DFT results

Formula & Symmetry & System & Theory & Calculated VBM–CBM gap [eV] \\
\hline
AuAlS$_{2}$ & C2/c, No. 15 & +0.75% equibiaxial strain in (001) & GW (G0W0 from HSE06) & 1.59 \\